Computed values

Crystal & Space group & Case & Functional & Remark & Result \\
\hline
amorphous InGaZnO$_{4}$ surface at a coverage of 6.9 OH per nm² & - & N atom (in C6H18N3Ta; bonded to 2 C and Ta; N-C 1.46 Å, N-Ta 1.94 Å) of the adsorbed product of the step O-H* + O-Ta(NMe2)4* → (O)2Ta(NMe2)3* + HNMe2 (earlier: Ta(NMe2)5 binds at O-H and loses NMe2 as HNMe2), at a coverage of 0.86/nm² & r2SCAN ΔSCF on r2SCAN+rVV10 geometries & not checked against measurements; one small patch, and a learned potential made the glass; the surface is metastable, as it has a lower form; the product may have lower forms & N 1s core-level shift vs. N bonded to 2 C and Ta in gas-phase Ta(NMe2)5, averaged over 5 such atoms 1.03 eV; initial-state term of the N 1s BE shift, ref. N bonded to 2 C and Ta in gaseous Ta(NMe2)5 (average of 5 such atoms) 1.85 eV; ΔBE_FS(N 1s) vs. N bonded to 2 C and Ta in gas-phase Ta(N(CH3)2)5, averaged over 5 such atoms -0.82 eV \\
HfO2 & Pca21 & Ti on Hf's site next to a vacancy of O, charge -1, spin 1/2, on the O site with 4 Hf at a mean 2.18 Å, about C1 symmetry, nucleus: Ti with 6 O at 1.99 to 2.56 Å, part of the defect and with the most spin & DFT-HSE06 & the electron may be partly the host's own & Voronoi spin population of the atom 0.922 electrons; s-projected spin magnetization within the atom's PAW sphere 0.007 electrons; p-projected spin magnetization within the atom's PAW sphere 0.008 electrons; atomic d spin population ρ$_{d}$ (PAW sphere) 0.858 electrons \\
amorphous In-Ga oxide (In:Ga = 2:1) & - & In atom (bonded to 6 O; 2.59 Å from the defect) at an O vacancy holding two H (charge +2; as one H on metal and a hydroxyl; the missing O was bonded to 4 In; nearest metals In at 2.1 Å, In at 2.2 Å, In at 2.5 Å, In at 2.6 Å and Ga at 3.6 Å) & DFT-r2SCAN & not checked against measurements; a learned potential made the glass; without the cell's charged background, about 0.2 eV higher per unit of positive charge; with the core hole its sign may differ & In 1s BE shift (initial state only) vs. mean In BE of the defect-free film 0.28 eV; initial-state ΔBE(In 1s) vs. the same atom without the defect 0.34 eV \\
gas-phase dissociative ionization e⁻ + IrCp(vtms)(CO) → IrCp(vtms)⁺ + CO + 2 e⁻ & - & vtms: vinyltrimethylsilane & r2SCAN-D4//ωB97X-D3(BJ) & not checked against measurements & thermodynamic energy threshold E$_{thr}$ at 0 K 8.72 eV \\
cubic Ag & Fm$\bar{3}$m, #225 & Te substituting for Ag at the (111) coherent twin boundary, ΔE = E(site) − E(bulk site) & PBEsol on rescaled r2SCAN geometries (VASP) & not checked against measurements & segregation energy in a hexagonally stacked layer 0.0 Å from the fault centre -0.047 eV; E$_{site}$ at d = 2.4 Å from the fault center (cubic layer) -0.046 eV \\
GaAs & - & point defect $\mathrm{Au_{i}}$, q = +1 & DFT-HSE06 & rough, as an atom is too loosely held to be harmonic & force constant k of the Au–As stretch (3 nearest As atoms) 5.4 eV/Å²; force constant k of the Au–Ga stretch (3 nearest Ga atoms) 4.5 eV/Å² \\
rupture of the Si–Si bond in SiH$_{2}$F-SiH$_{3}$ (a cluster representing silicon) on acid hydrolysis with H$_{3}$O⁺ in aqueous medium & - & 1 M etchant, 3 more waters treated explicitly, associative channel & r2SCAN-D4/SMD//B3LYP-D4 & this method missed its lab check; no saddle was found, so a constrained structure stands in for it; probably too high, as the hydronium must stay beside the bond & Gibbs energy of activation Δ‡G for TS1 measured from the isolated reactants (formation of the Si-O bond, 25 °C) 54.6 kJ mol⁻¹ \\
mixed adlayer of H$_{2}$S, SH and H on sphalerite-structure ZnS(110), formed by adsorbing one molecule per top-layer Zn and dissociating a third of the molecules & - & band of the S-H stretch of hydrogen-bonded SH2 bonded to Zn (the lower in wavenumber of 2 such; one mode per cell) at the reacting site after the step S-H* + SiMe3(NMe2) → S-SiMe3* + HNMe2, 1.2 nm² per periodic cell & DFT-PBEsol & the product may have lower forms & avg. bond length (stretching bonds) 1.518 angstrom \\
a-GaZnO (Ga:Zn = 1:1) & - & O atom (bonded to 1 Ga and 2 Zn at 1.79 to 1.99 Å), quenched structure 3, no defects & DFT-r2SCAN & such values missed their lab check; a learned potential made the glass & electric quadrupole coupling constant C_Q of the O-17 nucleus 3.64 MHz; EFG tensor asymmetry 0.37 \\
interstitial fluorine in amorphous In$_{2}$O$_{3}$ & - & - & HISS & a learned potential made the glass; not checked against measurements; a lower hop is often missed; one hop doesn't show how mobile it is & standard deviation over sites of the lowest single-hop barrier for F migration, charge -1 0.40 eV \\
GaN(0001) with three F for every four top Ga atoms & - & ligand transfer F* + Si(CH3)4 → CH3* + SiF(CH3)3, which hands CH3 to a top Ga atom (originally bonded to 3 N and 3 F), 1.40 nm² slab cell & rev-vdW-DF2//r2SCAN+rVV10 & r2SCAN+rVV10 missed its lab check on barriers; a higher saddle may lie on the way; a more strongly bound state lies off this path; other bonds change too; the polar slab has an unscreened field & largest cumulative energy rise from any state to a later one on the reaction and desorption pathway 0.58 eV \\
amorphous indium gallium zinc oxide with an atomic ratio of In:Ga:Zn = 3:1:2 & - & In atom (bonded to 5 O; 3.86 Å from the defect) at an O vacancy holding two H (charge 0; as two H on metals; the missing O was bonded to 4 In; nearest metals In at 2.1 Å, In at 2.2 Å, In at 2.5 Å, In at 2.5 Å and Ga at 3.6 Å) & DFT-r2SCAN & not checked against measurements; a learned potential made the glass; with the core hole its sign may differ & In 1s BE shift (initial state only) vs. mean In BE of the defect-free film 0.17 eV; initial-state ΔBE(In 1s) vs. the same atom without the defect 0.18 eV \\
first intermediate in the aqueous cleavage of the Ge-Si bond of GeH(OH)2-SiH3 (a cluster model of SiGe) by F⁻ with NH4⁺ & - & 3 further explicit waters, etchant at 1 mol/L, its parts already together, associative path; at this point: adduct & B3LYP-D4/C-PCM & - & length of the Ge–Si bond to the leaving group 2.389 angstrom; d(Ge–F) of the new bond 2.117 angstrom; angle subtended at the central atom by the added group and the leaving group 83 deg \\
AlN & - & $\mathrm{Mg_{Al}}$–$\mathrm{S_{N}}$ pair, lowest-energy configuration for each charge state & DFT-HSE06 & not checked against measurements & P$_{min}$ (q = +1, E$_{F}$ at VBM), lowest principal value of the elastic dipole tensor P$_{ij}$ (P > 0 for expansion) 18.7 eV; elastic dipole P$_{mid}$ (intermediate eigenvalue, positive for outward expansion of the crystal), charge +1, E$_{F}$ = VBM 22.0 eV; largest elastic dipole eigenvalue at charge +1, Fermi energy at the valence-band maximum (positive if the lattice expands) 23.9 eV \\
Ge–N hydrolysis step in wet etching of surface-oxidized germanium nitride by pure water (GeF$_{3}$-NH$_{2}$ cluster) & - & model with 3 extra explicit waters, reacting associatively in pure water & PBE0-D3(BJ)/SMD//B3LYP-D4 & this method missed its lab check & G(TS4) − G(separated reactants) for Ge–O bond formation at 25 °C -41.6 kJ mol⁻¹; ΔG$_{IM4}$ relative to the sum of the isolated reactants (adduct, T = 25 °C) -74.1 kJ mol⁻¹; Gibbs free energy of the 5th TS referenced to reactants at infinite separation, Ge–N bond cleavage and H transfer, T = 25 °C 1.7 kJ mol⁻¹; G(product complex) − G(separated reactants) at 25 °C -85.2 kJ mol⁻¹ \\
(O$_{2}$)_i in amorphous In–Ga–Zn–O (In:Ga:Zn = 2:1:2) & - & next to a void, where at charge 0 it settles as triplet-state O$_{2}$, both O atoms lacking metal bonds, Fermi level at the bottom of the conduction band, O$_{2}$ gas as the reference state & HISS & a learned potential made the glass; not checked against measurements, and a related check on crystals missed; without dispersion; one site in one model & charged-state formation energy (q = -1) 0.35 eV; charged-state formation energy (q = -2) -1.29 eV \\